Within PBEsol, Y2InGaO6 [P-6m2] (at 8 GPa) is found to have a cell length a of 3.539 Å, a unit-cell parameter c of 11.61 Å, a ρ of 6.046 g/cm^3, a mean nearest-neighbor separation of 2.029 Å, a min. In–1NN distance of 2.043 Å and a distance from indium to the furthest atom in its first coordination sphere of 2.086 Å.

In2GaNAs2 [P3m1] (at 6 GPa) was studied in PBE, where its cell length a equals 3.867 Å, its unit-cell parameter c equals 9.921 Å, its ρ equals 5.988 g/cm^3, its mean nearest-neighbor separation equals 2.341 Å, its min. Ga–1NN distance equals 2.270 Å and its distance from gallium to the furthest atom in its first coordination sphere equals 2.429 Å.